DFT results

monoclinic ZrO2, space group P21/c, doped with beryllium (3.12% of cation sites) and containing 1.56% compensating oxygen vacancies, lattice-matched to the polar phase's (001) plane under +2% biaxial strain, own minimum-energy orientation, cation disorder from a single Zr31BeO63 SQS by r2SCAN+rVV10 -> average Bader charge per Be atom 1.76 e, average Bader charge per Zr atom 2.68 e, average Bader charge per O atom -1.35 e
antipolar orthorhombic (Pbca) HfO2 with Be on 9.38% of the cation sites and compensating vacancies on 4.69% of the O sites, stress-free, one quasi-random Hf29Be3O61 cell by r2SCAN+rVV10 -> average Bader charge per Be atom 1.76 e, average Bader charge per Hf atom 2.72 e, average Bader charge per O atom -1.38 e